Calculated properties

When MgAgCu₂ (I4̄m2, #119) is calculated with PBEsol, the C13 is 94.47 GPa, the C33 is 133.5 GPa, the C44 is 59.46 GPa, the Drude plasma energy ħω_p averaged over directions is 8.430 eV, the basal-plane Drude plasma energy ħω_p is 8.273 eV and the c-axis unscreened plasma energy is 8.736 eV.
We ran PBEsol on Pb₇S₂Se₂Te₃ (R3̄m, #166) and found that its C13 is 39.79 GPa, its C33 is 71.81 GPa, its C44 is 47.13 GPa, its Poisson's ratio (Voigt–Reuss–Hill average) is 0.261, its longitudinal sound velocity vl (polycrystalline) is 3.303 km s⁻¹ and its transverse acoustic velocity vT in polycrystalline form is 1.878 km s⁻¹.